Q: What does LDA+U give for MgCd2O3 (P3m1)?
A: The volume per atom is 14.4 A^3/atom.

Task: estimate the GFN1-xTB (tight binding) result for rhombohedral Al₃GaPAs₃ (No. 160).
Answer: volume per atom 22.0 A^3/atom